First-principles data

GGA-PBE run on chalcopyrite CuGaSe2 finished: a-axis length = 5.665 Å, length of lattice vector c = 11.25 Å, crystallographic density D_x = 5.359 g/cm³, average nearest-neighbor distance = 2.437 Å [expt.: a = 5.614, c = 11.03 Å (chalcopyrite, 298 K), density = 5.56 g/cm³ (chalcopyrite)]